Relaxed structures from a DFT study of the reaction AlMe3 → AlMe2* + Me* (dissociative adsorption) on bare MgO(100)

They can include metastable forms and reference structures, such as a clean host or a free molecule. Learned potentials proposed many of the starting structures, and made any amorphous part.

A slab (AlC3H9Mg48O48), relaxed in r2SCAN+rVV10 with the first 32 atoms held:
109
Lattice="11.8655 0 0 0 11.8655 0 0 0 20" pbc="T T F"
O 1.464 1.476 6
O 4.431 1.476 6
O 7.397 1.476 6
O 10.364 1.476 6
Mg 2.948 2.96 6.04
Mg 5.915 2.96 6.04
Mg 8.881 2.96 6.04
Mg 11.847 2.96 6.04
O 1.464 4.442 6
O 4.431 4.442 6
O 7.397 4.442 6
O 10.364 4.442 6
Mg 2.948 5.926 6.04
Mg 5.915 5.926 6.04
Mg 8.881 5.926 6.04
Mg 11.847 5.926 6.04
O 1.464 7.408 6
O 4.431 7.408 6
O 7.397 7.408 6
O 10.364 7.408 6
Mg 2.948 8.892 6.04
Mg 5.915 8.892 6.04
Mg 8.881 8.892 6.04
Mg 11.847 8.892 6.04
O 1.464 10.375 6
O 4.431 10.375 6
O 7.397 10.375 6
O 10.364 10.375 6
Mg 2.948 11.859 6.04
Mg 5.915 11.859 6.04
Mg 8.881 11.859 6.04
Mg 11.847 11.859 6.04
Mg 1.465 1.474 8.117
Mg 4.429 1.474 8.12
Mg 7.398 1.48 8.136
Mg 10.367 1.473 8.118
O 2.949 2.958 8.115
O 5.927 2.974 8.147
O 11.848 2.959 8.114
Mg 1.464 4.443 8.114
Mg 4.43 4.44 8.123
Mg 7.405 4.435 8.102
Mg 10.36 4.442 8.136
O 2.948 5.93 8.113
O 5.929 5.911 8.136
O 8.866 5.913 8.147
O 11.847 5.929 8.116
Mg 1.463 7.411 8.118
Mg 4.425 7.415 8.114
Mg 7.399 7.41 8.123
Mg 10.366 7.411 8.12
O 2.947 8.893 8.117
O 5.91 8.891 8.113
O 8.882 8.891 8.115
O 11.848 8.892 8.116
Mg 1.464 10.376 8.117
Mg 4.429 10.377 8.117
Mg 7.397 10.376 8.114
Mg 10.366 10.375 8.117
O 2.947 11.857 8.116
O 5.911 11.859 8.116
O 8.881 11.857 8.114
O 11.851 11.854 8.112
O 8.869 2.97 8.151
O 1.467 1.477 10.232
O 4.415 1.465 10.233
O 7.388 1.467 10.221
O 10.389 1.451 10.21
Mg 2.938 2.962 10.198
Mg 11.86 2.958 10.193
O 1.467 4.443 10.231
O 4.427 4.454 10.205
O 10.373 4.452 10.221
Mg 2.938 5.926 10.193
Mg 11.854 5.925 10.197
Mg 5.866 5.975 10.201
O 1.465 7.409 10.235
O 4.421 7.419 10.235
O 7.386 7.413 10.205
O 10.374 7.424 10.233
Mg 2.944 8.896 10.2
Mg 5.914 8.902 10.193
Mg 8.878 8.901 10.198
Mg 11.848 8.895 10.2
O 1.465 10.375 10.236
O 4.431 10.375 10.234
O 7.397 10.373 10.231
O 10.363 10.373 10.232
Mg 8.882 11.846 10.193
Mg 2.945 11.857 10.2
Mg 5.915 11.851 10.197
Mg 11.85 11.855 10.196
Mg 5.855 2.916 10.256
Mg 8.954 2.886 10.283
Mg 8.924 5.985 10.254
O 7.398 4.441 10.468
Al 7.551 4.284 12.314
H 8.722 1.849 12.623
H 5.377 2.715 12.608
H 9.986 3.094 12.603
H 9.108 6.463 12.616
C 8.927 2.908 12.808
H 4.975 4.391 12.931
H 7.428 6.859 12.928
C 5.786 3.66 12.997
C 8.162 6.052 13.002
H 8.835 3.021 13.897
H 5.946 3.457 14.064
H 8.359 5.897 14.07

A slab (AlC3H9Mg48O48), relaxed in r2SCAN+rVV10 with the first 32 atoms held:
109
Lattice="11.8655 0 0 0 11.8655 0 0 0 20" pbc="T T F"
O 1.464 1.476 6
O 4.431 1.476 6
O 7.397 1.476 6
O 10.364 1.476 6
Mg 2.948 2.96 6.04
Mg 5.915 2.96 6.04
Mg 8.881 2.96 6.04
Mg 11.847 2.96 6.04
O 1.464 4.442 6
O 4.431 4.442 6
O 7.397 4.442 6
O 10.364 4.442 6
Mg 2.948 5.926 6.04
Mg 5.915 5.926 6.04
Mg 8.881 5.926 6.04
Mg 11.847 5.926 6.04
O 1.464 7.408 6
O 4.431 7.408 6
O 7.397 7.408 6
O 10.364 7.408 6
Mg 2.948 8.892 6.04
Mg 5.915 8.892 6.04
Mg 8.881 8.892 6.04
Mg 11.847 8.892 6.04
O 1.464 10.375 6
O 4.431 10.375 6
O 7.397 10.375 6
O 10.364 10.375 6
Mg 2.948 11.859 6.04
Mg 5.915 11.859 6.04
Mg 8.881 11.859 6.04
Mg 11.847 11.859 6.04
Mg 1.465 1.474 8.117
Mg 4.429 1.474 8.12
Mg 7.397 1.481 8.139
Mg 10.367 1.473 8.119
O 2.948 2.959 8.115
O 11.847 2.959 8.115
Mg 1.464 4.443 8.115
Mg 4.432 4.44 8.128
Mg 7.399 4.433 8.101
Mg 10.362 4.441 8.131
O 2.948 5.93 8.114
O 5.929 5.912 8.138
O 8.865 5.912 8.14
O 11.846 5.93 8.115
Mg 1.464 7.411 8.118
Mg 4.426 7.414 8.116
Mg 7.398 7.411 8.121
Mg 10.368 7.413 8.117
O 2.947 8.892 8.117
O 5.911 8.891 8.113
O 8.883 8.891 8.113
O 11.848 8.892 8.117
Mg 1.465 10.375 8.116
Mg 4.429 10.377 8.117
Mg 7.397 10.377 8.113
Mg 10.366 10.376 8.117
O 2.946 11.856 8.114
O 5.913 11.859 8.115
O 8.881 11.858 8.115
O 11.85 11.855 8.113
O 5.927 2.973 8.15
O 8.869 2.972 8.15
O 1.466 1.477 10.232
O 4.41 1.458 10.221
O 7.396 1.467 10.227
O 10.387 1.453 10.214
Mg 2.937 2.96 10.198
Mg 11.859 2.959 10.198
O 1.465 4.443 10.232
O 4.425 4.456 10.211
O 10.371 4.456 10.215
Mg 2.939 5.926 10.195
Mg 11.855 5.926 10.196
Mg 5.87 5.979 10.212
Mg 8.922 5.981 10.224
O 1.464 7.409 10.235
O 4.423 7.42 10.235
O 7.395 7.413 10.201
O 10.371 7.421 10.236
Mg 2.945 8.896 10.2
Mg 5.916 8.902 10.194
Mg 8.878 8.901 10.196
Mg 11.849 8.895 10.201
O 1.465 10.374 10.235
O 4.431 10.373 10.233
O 7.397 10.372 10.229
O 10.363 10.373 10.233
Mg 5.915 11.849 10.195
Mg 8.88 11.847 10.194
Mg 2.944 11.856 10.197
Mg 11.851 11.855 10.196
Mg 5.849 2.906 10.276
Mg 8.95 2.899 10.281
O 7.398 4.447 10.471
Al 7.432 4.228 12.317
H 9.301 2.162 12.439
H 5.436 2.313 12.47
C 9.038 3.148 12.841
C 5.761 3.279 12.88
H 9.961 3.735 12.873
H 4.878 3.925 12.897
H 8.462 6.61 12.851
H 6.717 6.702 12.936
C 7.567 6.036 13.125
H 8.776 2.933 13.886
H 5.994 3.043 13.927
H 7.621 5.908 14.213

A slab (AlC3H9Mg48O48), relaxed in r2SCAN+rVV10 with the first 32 atoms held:
109
Lattice="11.8655 0 0 0 11.8655 0 0 0 20" pbc="T T F"
O 1.464 1.476 6
O 4.431 1.476 6
O 7.397 1.476 6
O 10.364 1.476 6
Mg 2.948 2.96 6.04
Mg 5.915 2.96 6.04
Mg 8.881 2.96 6.04
Mg 11.847 2.96 6.04
O 1.464 4.442 6
O 4.431 4.442 6
O 7.397 4.442 6
O 10.364 4.442 6
Mg 2.948 5.926 6.04
Mg 5.915 5.926 6.04
Mg 8.881 5.926 6.04
Mg 11.847 5.926 6.04
O 1.464 7.408 6
O 4.431 7.408 6
O 7.397 7.408 6
O 10.364 7.408 6
Mg 2.948 8.892 6.04
Mg 5.915 8.892 6.04
Mg 8.881 8.892 6.04
Mg 11.847 8.892 6.04
O 1.464 10.375 6
O 4.431 10.375 6
O 7.397 10.375 6
O 10.364 10.375 6
Mg 2.948 11.859 6.04
Mg 5.915 11.859 6.04
Mg 8.881 11.859 6.04
Mg 11.847 11.859 6.04
Mg 1.477 1.475 8.129
Mg 7.342 1.474 8.127
Mg 10.376 1.457 8.106
O 2.939 2.963 8.13
O 5.94 2.975 8.1
O 8.886 2.979 8.147
Mg 1.472 4.441 8.138
Mg 7.384 4.416 8.111
Mg 10.356 4.443 8.092
O 2.946 5.927 8.125
O 8.887 5.914 8.132
Mg 1.474 7.409 8.127
Mg 4.428 7.402 8.13
Mg 7.373 7.428 8.103
Mg 10.386 7.434 8.1
O 2.946 8.887 8.119
O 5.906 8.89 8.106
O 8.881 8.892 8.105
O 11.855 8.894 8.107
Mg 1.473 10.378 8.113
Mg 4.423 10.381 8.114
Mg 7.386 10.382 8.107
Mg 10.368 10.38 8.105
O 5.904 11.847 8.108
O 2.94 11.855 8.114
O 8.881 11.856 8.105
O 11.852 11.857 8.107
Mg 4.45 1.5 8.151
O 11.819 2.984 8.151
Mg 4.463 4.412 8.163
O 5.951 5.908 8.163
O 11.822 5.909 8.152
Mg 8.882 6.159 10.124
O 4.391 1.436 10.221
O 7.384 1.406 10.196
O 10.381 1.445 10.185
O 1.453 1.473 10.242
Mg 8.845 2.723 10.152
Mg 0.002 2.928 10.246
Mg 2.965 2.954 10.228
O 4.439 4.467 10.233
Mg 2.958 5.921 10.214
Mg 0.008 5.961 10.248
O 1.467 7.414 10.244
O 4.431 7.415 10.244
O 7.378 7.453 10.196
O 10.386 7.457 10.19
Mg 2.951 8.895 10.207
Mg 5.903 8.906 10.192
Mg 8.877 8.945 10.18
Mg 11.857 8.911 10.191
O 1.461 10.374 10.23
O 4.426 10.363 10.228
O 7.393 10.365 10.219
O 10.364 10.378 10.221
Mg 8.869 11.813 10.184
Mg 2.946 11.855 10.206
Mg 5.895 11.852 10.203
Mg 11.851 11.851 10.191
O 1.439 4.444 10.253
Mg 5.892 5.941 10.269
O 7.674 4.507 10.58
O 10.298 4.474 10.567
Mg 5.819 2.863 10.769
Al 8.968 4.45 11.945
H 8.542 1.869 12.452
H 8.86 7.075 12.469
C 9.093 2.72 12.861
C 5.707 2.99 12.922
H 10.124 2.402 13.043
C 8.99 6.117 12.978
H 4.652 3.064 13.231
H 6.189 3.873 13.374
H 6.109 2.13 13.476
H 9.923 6.193 13.546
H 8.178 6.052 13.712
H 8.624 2.897 13.835
